DFT results

Formula	Case	Method	Remark	Result
clean wz-ZnO(10-10) surface	ordered monolayer of the phosphonic acid C11H26NO3P (R-PO(OH)2 → RPO3H* + H*, R = 11-aminoundecyl, H* on a surface anion)	rev-vdW-DF2	not checked against measurements; a small difference, which magnifies errors; at one density or more, a proton has passed between the heads, so the equation gives their average form	reaction energy per added molecule (on going from 2.98 to 3.98 per nm², negative if favourable) -3.0 eV
bare Ir(111)	ordered monolayer of the carboxylic acid C3H6O2 (R-COOH → RCOO* + ½ H2, R = ethyl)	rev-vdW-DF2	not checked against measurements; a thicker slab probably binds a little more strongly; a small difference, which magnifies errors	reaction energy per added molecule (on going from 3.93 to 4.49 per nm², negative if favourable) -1.6 eV; reaction energy per added molecule (on going from 4.49 to 5.24 per nm², negative if favourable) -0.7 eV
bare tetragonal SrTiO3(001), SrO-ended	ordered monolayer of the phosphonic acid C18H39O3P (R-PO(OH)2 → RPO3H* + H*, R = octadecyl, H* on a surface anion)	r2SCAN+rVV10 on rev-vdW-DF2 geometries	not checked against measurements; a small difference, which magnifies errors; at one density or more, protons moved, so the layer isn't quite the equation's product; at one density or more, includes a rearrangement of the surface	reaction energy per added molecule (on going from 2.20 to 3.30 per nm², negative if favourable) -4.5 eV; reaction energy per added molecule (on going from 3.30 to 4.95 per nm², negative if favourable) -3.7 eV
unfunctionalized NiAl(110)	ordered monolayer of the sulfonic acid C6H6O3S (R-SO3H → RSO3* + ½ H2, R = phenyl)	rev-vdW-DF2	not checked against measurements; a small difference, which magnifies errors	reaction energy per added molecule (on going from 3.46 to 4.33 per nm², negative if favourable) -0.8 eV
clean anatase TiO<sub>2</sub>(101) surface	ordered monolayer of the phosphonic acid C11H23O3P (R-PO(OH)2 → RPO3H* + H*, R = undec-10-enyl, H* on a surface anion)	BEEF-vdW on rev-vdW-DF2 geometries	not checked against measurements; a small difference, which magnifies errors	reaction energy per added molecule (on going from 2.58 to 3.45 per nm², negative if favourable) -2.4 eV
clean Pt(111)	ordered monolayer of the phosphonic acid C11H25O3P (R-PO(OH)2 → RPO3H* + ½ H2, R = undecyl)	rev-vdW-DF2	not checked against measurements; a small difference, which magnifies errors; at one density or more, includes a rearrangement of the surface	reaction energy per added molecule (on going from 4.28 to 5.00 per nm², negative if favourable) -1.6 eV
clean Au(111)	ordered monolayer of the alkyne C8H6 (R-C≡CH → RCC* + ½ H2, R = phenyl)	rev-vdW-DF2	not checked against measurements; without the herringbone reconstruction; a small difference, which magnifies errors	reaction energy per added molecule (on going from 3.43 to 3.92 per nm², negative if favourable) -0.1 eV; reaction energy per added molecule (on going from 3.92 to 4.58 per nm², negative if favourable) -0.6 eV